Calculated properties

compound, space group, system, functional, result
Ni13Pd3B(0001) slab, R-3m, slab: large, r²SCAN, adsorption energy of NH3 by r2SCAN -1.45 eV
IrPd12Pt12Cu7(111) slab, P4/mmm, -, r²SCAN, adsorption energy of NH3 by r2SCAN -1.58 eV; adsorption energy of H2O less that of NH3 by r2SCAN 0.83 eV
TaSiAs(001) slab, P4/nmm, slab: large, r²SCAN, adsorption energy of NH3 by r2SCAN -0.58 eV
Pd2SbAs2P(001) slab, P21, -, r²SCAN, adsorption energy of NH3 by r2SCAN -0.24 eV